First-principles data

Crystal, Symmetry, System, Method, Remark, Result
cobalt, Fm-3m, "Cu_Co + C_i defect complex, 108-site supercell, 3.95 Å apart, sharing 1 host neighbour, C beside 6 Co", RPBE on rescaled r2SCAN geometries, not checked against measurements, binding energy (positive if they attract) -0.010 eV
aluminum, Fm-3m, "W_Al + O_i defect complex, 108-site supercell, 4.31 Å apart, sharing 1 host neighbour, O beside 4 Al", PBEsol on rescaled r2SCAN geometries, not checked against measurements; may not be converged with the k-mesh, binding energy (positive if they attract) 0.043 eV
niobium, Im-3m, "H-N interstitial pair, 108-site supercell", RPBE on rescaled r2SCAN geometries, "not checked against measurements; the interaction reaches far, so further shells and periodic images may matter", "binding energy (of the most stable configuration found, positive if they attract) 0.074 eV"
one Br atom on free-standing single-layer 1H-WS2 with an opposite-face S divacancy of minimal separation, -, -, rev-vdW-DF2 on r2SCAN+rVV10 geometries, barely checked against measurements, "binding energy (at its deepest site, against the free atom, positive if bound) 2.62 eV; energy relative to ½ Br2 (at its deepest site) -1.38 eV; energy relative to an adatom on the pristine sheet (at its deepest site) -1.81 eV"